{"compound": "gallium on the arsenic site near the interface of Al₂O₃ on cation-terminated In₀.₅Ga₀.₅As(001)", "system": "2.6 Å into the In₀.₅Ga₀.₅As from interface 1, the upper cation-terminated (001) face of In₀.₅Ga₀.₅As against Al₂O₃, site bonded to 2 Ga + 2 In", "method": "TASK", "remark": "one site in one model; includes a wider rearrangement of the stack; not converged with the cell's size; its depth differs with its charge; the same calculation in HSE06 missed its lab check", "transition level above valence band of In0.5Ga0.5As (+2/0) [eV]": 0.12}